DFT results

With HSEsol, we obtain for the (010) face of RuTa (Cmmm) (10.1 Å slab) a density of states within about 0.2 eV of the Fermi level of 0.495 states/eV per atom.
Calculations on AlAu5Zn4 (P4/mmm) with DFT-r2SCAN yield a density of states within about 0.2 eV of the Fermi level of 0.232 states/eV per atom.
Calculations on O2Zr3 (R-3c) with DFT-r2SCAN yield a density of states within about 0.2 eV of the Fermi level of 0.191 states/eV per atom.
Calculations on a film with its surfaces parallel to the (110) planes of MoNb4 (slab thickness ca. 10 Å, Miller indices {310} in the underlying cubic lattice, W substitution at the outermost Nb positions) with DFT-PBEsol yield a density of states within about 0.2 eV of the Fermi level of 1.142 states/eV per atom.
Calculations on a (100) film of Co3PtNi2 (about 11 Å thick (on the ordered crystal's own axes), with Cu for the outermost Ni) with BEEF-vdW yield a density of states within about 0.2 eV of the Fermi level of 1.095 states/eV per atom, a spin polarisation near the Fermi level of -69.47 % and a largest spin moment on one atom of 1.891 μB.
With DFT-HSE06, we obtain for a (110) film of Pd2Au8Ag (about 8 Å thick (on the ordered crystal's own axes), with Cu for the outermost Au) a density of states within about 0.2 eV of the Fermi level of 0.234 states/eV per atom.
Calculations on the (10-10) face of Hf6NiSe2 (P-62m) (19.0 Å slab) with DFT-HSE06 yield a density of states within about 0.2 eV of the Fermi level of 0.528 states/eV per atom.
With DFT-HSE06, we obtain for a film with its surfaces parallel to the (110) planes of AlCo2Ga (around 8 Å in thickness) a density of states within about 0.2 eV of the Fermi level of 0.323 states/eV per atom.
With r²SCAN-L, we obtain for half-Heusler PtSbTb a density of states within about 0.2 eV of the Fermi level of 1.740 states/eV per atom, a mean Fermi velocity of 0.374 10⁵ m/s, a spin polarisation near the Fermi level of -95.93 % and a largest spin moment on one atom of 5.713 μB.
With DFT-PBEsol, we obtain for Al3CuFe2 (P4/mmm) a density of states within about 0.2 eV of the Fermi level of 0.810 states/eV per atom, a spin polarisation near the Fermi level of -21.50 %, a shear modulus (Hill average) of 94.50 GPa, a Young's modulus (Hill average) of 239.2 GPa, an elastic constant C11 of 249.0 GPa and an elastic constant C12 of 142.2 GPa.
With DFT-HSE06, we obtain for the (110) face of Au2BaCa (P4/mmm) (5.3 Å slab) a density of states within about 0.2 eV of the Fermi level of 0.604 states/eV per atom.
With OFR2, we obtain for AuC2GaTi4 (P-6m2) a density of states within about 0.2 eV of the Fermi level of 0.635 states/eV per atom.